{"compound": "tetragonal Ba3Mn2S7", "space_group": "I4/mmm", "method": "r2SCAN", "mean atomic volume [Å³/atom]": 23.7}
{"compound": "monoclinic Tl3Sc2PaS6", "space_group": "C2/m", "method": "r2SCAN+rVV10", "absolute local spin moment on Pa including SOC [Bohr magnetons]": 0.69, "net spin magnetic moment including spin–orbit interaction [μB per formula unit]": 0.92}